(001)-oriented ferroelectric BaTiO3 film (P4mm) sandwiched between short-circuited TiC(001) electrodes, 17 cation planes thick, ending in BaO, rock-salt TiC strained to fit the film, abrupt single-domain model / RPBE on r²SCAN+rVV10 geometries (remark: not checked against measurements; the electrode is strained by up to 8.2%; carriers spilled into the film in r2SCAN+rVV10, so barriers and fields reflect a pinned band edge, not the interface) / electric field in the film perpendicular to the interfaces (positive in the polarisation direction): 0.7 MV/cm
a shorted capacitor of wurtzite AlN (0001) between Ir(111) electrodes, 8 cation planes thick, fcc Ir strained to fit the film, abrupt single-domain model / self-consistent HSE06 on r²SCAN+rVV10 geometries (remark: not checked against measurements; a hybrid is unreliable in the metal) / electric field in the film perpendicular to the interfaces (positive in the polarisation direction): 1.1 MV/cm
short-circuited Pd/PbTiO3/Pd heterostructure (tetragonal P4mm film, all layers (001)-oriented), 16 cation planes thick, ending in TiO2 below and PbO above, fcc Pd strained to fit the film, abrupt single-domain model, polarized toward the top interface / TASK on r²SCAN+rVV10 geometries (remark: not checked against measurements) / electric field in the film perpendicular to the interfaces (positive in the polarisation direction): -2.0 MV/cm
(0001)-oriented wurtzite Al0.67Sc0.33N between short-circuited carbon-terminated TaC(111) electrodes, 8-cation-layer film, minority cations ordered in zigzag chains, NaCl-type TaC electrodes strained to the film's lattice, monodomain, sharp interfaces / PBEsol in Quantum ESPRESSO on r²SCAN+rVV10 geometries (remark: not checked against measurements) / electric field in the film perpendicular to the interfaces (positive in the polarisation direction): 2.2 MV/cm